Simulation summary

| Formula | Symmetry | Method | Remark | Result |
|---|---|---|---|---|
| LaHf5 | P-62m | DFT (r2SCAN) | - | ħω_p 2.66 eV; root-mean-square Fermi velocity 2.68 ×10⁵ m/s; λ × ρ0 20.8 ×10⁻¹⁶ Ω m²; ωp,min 2.38 eV; ħω_p (max) 2.79 eV; best-axis ρλ 19.5 ×10⁻¹⁶ Ω m² |
| C3H4EuN4O3 | P21/c | r2SCAN+rVV10 shifted to the HSE06 gap | - | n (E ∥ b, λ = 589 nm) 1.61; refractive index at 589 nm nearly normal to the bc plane 1.63; refractive index at 3° from [001] at a wavelength of 589 nm 1.85 |
| Ti2SnC MAX phase | - | DFT (r2SCAN) | - | centre of gravity of the occupied C 2p states with respect to the Fermi energy -3.76 eV |
| Ti5TaPt2 | P-4m2 | DFT (r2SCAN) | metallic, and in good metals electrons carry most of the heat | K/G 2.16; longitudinal sound velocity 5.14 km s⁻¹; transverse sound velocity 2.75 km s⁻¹; mean sound speed 3.07 km s⁻¹; Debye temperature 362 K; minimum lattice thermal conductivity κ_min 0.93 W/(m·K) |
| KNa2LaBr6 | R3, #146 | r2SCAN+rVV10 | - | formation energy -1.99 eV per atom |
| LaPt5Si3 | Cmcm | DFT (r2SCAN) | - | unscreened Drude plasma energy 3.15 eV; minimum Drude plasma frequency over polarization directions 2.57 eV; first (lowest) plasmon energy 16.02 eV; αs (opaque sample) 48 %; visible transmittance T_vis at a film thickness of 10 nm 29 %; width of the photon-energy range with hyperbolic dispersion 0.00 eV |
| Sc2MgAl | P4/mmm | DFT (r2SCAN) | - | magnitude of the Mg quadrupole coupling constant 3.45 MHz; Mg NQR frequency ν_NQR (highest line) 1.04 MHz; principal component of the electric field gradient at the aluminum site -2.10 ×10²¹ V/m²; electric field gradient asymmetry η at the aluminum nucleus 0.00; magnitude of the Al quadrupole coupling constant 7.46 MHz; Al NQR frequency ν_NQR (highest line) 2.24 MHz |
| Cs3Cu2MnCl8 | P21/m, #11 | r2SCAN+U+rVV10 | - | Cu–Cl nearest-neighbor distance 2.16 Å; Mn–Cl nearest-neighbor distance 2.49 Å; Cs–Cl nearest-neighbor distance 3.27 Å |